Calculated properties

gas-phase dissociative ionization e⁻ + AlH(OSiMe3) → Al(OSiMe3) + H⁺ + 2 e⁻; ωB97M-V//ωB97X-D3(BJ) (remark: not checked against measurements); E<sub>th</sub> (thermochemical, 0 K) 14.74 eV
bare W(110), Si2Cl6 adsorbed on a full inhibitor layer of butanethiol (bound by BuSH → C4H9* + S* + ½ H2; 2.7 per nm²), 1.48 nm² cell; transition-state theory on optB88-vdW//r2SCAN+rVV10 (remark: not checked against measurements; with estimated vibrations); Arrhenius activation energy for molecular desorption (400 °C) 0.71 eV; log10 of the first-order rate constant for molecular desorption in s⁻¹ at 250 °C 10.0; log10 of the first-order rate constant for molecular desorption in s⁻¹ at 400 °C 11.5; log10 of the first-order rate constant for molecular desorption in s⁻¹ at 550 °C 12.5
TaB<sub>2</sub> (P6/mmm), Al<sub>Ta</sub>; PBEsol on r2SCAN geometries (remark: not checked against measurements); dissolution energy of Al with elemental bulk Al and Ta as reference states 2.16 eV
β-Si<sub>3</sub>N<sub>4</sub>, P<sub>Si</sub>–P<sub>Si</sub>, charge -1, spin 1/2, about C1 symmetry, nucleus: P with 2 N at 1.73 to 1.76 Å, part of the defect and with the most spin; HSE06 (remark: this charge is never the stable one; the isotropic part lacks core polarization); eigenvalue of A(³¹P) closest to zero 51.8 MHz; median-magnitude eigenvalue of A(³¹P) 79.1 MHz; largest-magnitude principal value of the ³¹P hyperfine tensor 854 MHz
isolated neutral Ge–Tl diatomic system, in the lowest electronic state located; scalar-relativistic r2SCAN; energy of the next electron configuration found above the lowest at 0.35 Å separation 0.61 eV; energy of the next electron configuration found above the lowest at 0.45 Å separation 0.25 eV; energy of the next electron configuration found above the lowest at 0.5 Å separation 0.55 eV; energy of the next electron configuration found above the lowest at 1 Å separation 0.17 eV; energy of the next electron configuration found above the lowest at 1.8 Å separation 0.66 eV; energy of the next electron configuration found above the lowest at 2 Å separation 0.02 eV
elementary step CH* -> C* + H* on the Co(0001) surface; r2SCAN+rVV10//rev-vdW-DF2 (remark: the same calculation in rev-vdW-DF2 missed its lab check); intrinsic activation energy of the surface step, from the adsorbed reactant 1.22 eV
crystalline W<sub>2</sub>Cl<sub>10</sub>, molecular crystal, P-1, Z = 1 per primitive cell, hypothetical packing taken from the Mo analogue; PBE0-D4//rev-vdW-DF2 (remark: the same calculation in rev-vdW-DF2 missed its lab check on differences between like compounds; melting and decomposition are ignored; the crystal's vibrations may need more k-points; the crystal's electronic state is unsure); log₁₀(P<sub>sat</sub>/Pa) at 25 °C -1.9; log₁₀(P<sub>sat</sub>/Pa) at 75 °C 0.5; log₁₀(P<sub>sat</sub>/Pa) at 125 °C 2.4; log₁₀(P<sub>sat</sub>/Pa) at 175 °C 3.8; subl. temp. (VP = 1 mmHg) 390 K
wurtzite AlN doped with 41.7% Sc on the cation sites, (0001) film, +3% biaxial strain, one Al<sub>28</sub>Sc<sub>20</sub>N<sub>48</sub> SQS, single-domain; PBEsol (remark: not checked against measurements); elastic stiffness constant C<sub>11</sub> 279 GPa; elastic stiffness constant C<sub>12</sub> 167 GPa; elastic stiffness constant C<sub>13</sub> 152 GPa; elastic stiffness constant C<sub>33</sub> 40 GPa; elastic stiffness constant C<sub>44</sub> 136 GPa